We ran r2SCAN+rVV10 on Ge(AsO₄)(OH)·H₂O [P1̄] and found that its magnetic moment is 0.00 μB per atom.
We ran r2SCAN+rVV10 on gallium tantalate [Pc] and found that its magnetic moment is 0.00 μB per atom.
We ran r2SCAN on La₃GeC [P4/mmm] and found that its magnetic moment is 0.20 μB per atom.
We ran r2SCAN on KNaPd [P6₃/mmc] and found that its magnetic moment is 0.00 μB per atom.